Computed values

Q: What does r²SCAN give for arsenic on the nitrogen site at the undissociated basal-plane screw dislocation in hexagonal gallium(III) nitride (P63mc) (Burgers vector 1/3⟨11-20⟩, line along ⟨11-20⟩, core structure: shuffle set, in the middle of a six-membered ring, one defect per 12.7 Å of line) (remark: this method missed its lab check in Si)?
A: The dislocation binding energy of the defect with charge 0, positive if attractive is 1.28 eV and the dislocation binding energy of the defect with charge +1, positive if attractive is 1.87 eV.

Task: estimate the HSE06 on r2SCAN geometries result for the Mo recoil in molybdenum disulphide (2H polytype, 6-fold S-coordinated, 150-atom supercell at 0 K, r2SCAN+rVV10 lattice constants, recoil ~3° off a bond axis, pointing away from that neighbour, 42° from the nearest bond direction, 47° from the c axis, impact parameter 1.3 Å to the S atom 3.8 Å ahead, single trajectory at a 27.1 eV recoil) (remark: not checked against measurements).
Answer: max. PE over trajectory frames (perfect lattice taken as zero) 21.53 eV

Task: estimate the HSE06 result for O-site C with added H close to the a-Al2O3/a-InGaZnO4 interface (in the amorphous InGaZnO4, 6.9 Å away from interface 1) (remark: one site in one model; includes a wider rearrangement of the stack; an unsure charge correction; the passivant doesn't stay bonded at the defect; its depth differs with its charge; not checked against measurements).
Answer: H binding energy with E_F at the valence band edge of a-InGaZnO4 (free-atom reference, positive = bound) 5.57 eV, hydrogen binding energy (positive when bound, relative to the free atom) for a midgap Fermi level in amorphous InGaZnO4 4.26 eV and energy required to remove the H atom to a free atom, with the Fermi level at the CBM of amorphous InGaZnO4 2.95 eV

Q: What does DD-PBE0 on HSE06 geometries give for a pair made of interstitial oxygen and a magnesium substitutional on silicon in 4H-silicon carbide (P63mc) (4H polytype, charge +1, spin 1/2, on the quasi-cubic site of Si, about C1 symmetry, nucleus: Si with 4 C at 1.86 to 1.88 Å, 1.86 Å from the atom with the most spin, the higher in isotropic coupling's size of 2 such)?
A: The N↑ − N↓ in the atom's Voronoi cell is 0.003 electrons.

Task: estimate the RPBE on rescaled r2SCAN geometries result for an unsupported 2.95-nm-thick nanosheet with (001) faces, made of tetragonal niobium arsenide (I41md) (thickness: 20 atomic layers, termination: asymmetric (Nb on top), top-side adsorbate: ordered N at 8.3 atoms/nm², temperature: 300 K, transport axis: in-plane <100> with the higher conductance) (remark: not checked against measurements).
Answer: width-normalized ballistic conductance 8.39 G₀/nm, ballistic conductance per unit cross-sectional area 0.219 ×10¹⁵ S/m², ballistic conductance per unit area normalised by its bulk value 4.09, conductivity relative to bulk at the same constant relaxation time 3.33 and ballistic conductance normalised by that of the bare film for the same transport direction 1.16

Q: What does r²SCAN give for an H atom (neighbours Ga at 1.52 Å (which has 3 O); nearest O at 2.54 and 2.80 Å) at an O vacancy holding one H (charge -1; as H on metal; the missing O was bonded to 3 Ga; nearest metals Ga at 1.6 Å, Ga at 1.7 Å, Ga at 2.2 Å, Zn at 3.3 Å and Ga at 3.5 Å) in amorphous Ga-Zn-O with Ga:Zn = 2:1 (remark: such values missed their lab check, which had only other elements; a learned potential made the glass; metals trap two of the electrons)?
A: The ²H quadrupolar coupling constant (C_Q) is 0.085 MHz and the EFG asymmetry parameter η is 0.03.

Q: What does LAK on r2SCAN geometries give for a Ga atom (bonded to 5 O at 1.85 to 2.07 Å) in amorphous In-Ga-O with In:Ga = 1:1 (pristine, quenched model 8) (remark: such values missed their lab check; a learned potential made the glass)?
A: The C_Q (e²qQ/h) of ⁷¹Ga is -13.1 MHz.

Task: estimate the RPBE ΔSCF on r2SCAN+rVV10 geometries result for a surface W atom (bonded to H and 10 W; level with the adsorbate-free surface's top heavy atom; one of 2 alike) beside intact adsorbed Ti(NMe2)4 on clean (110) surface of tungsten (adsorbed at a surface density of 0.88 × 10¹⁴ per cm²) (remark: its lab check passed, but had no case like this; at best metastable, as a reacted form is lower).
Answer: BE(W 4f7/2) relative to the Fermi edge with single-line experimental calibration 31.12 eV and E_B(W 4f7/2) − E_B(substrate W 4f7/2) -0.27 eV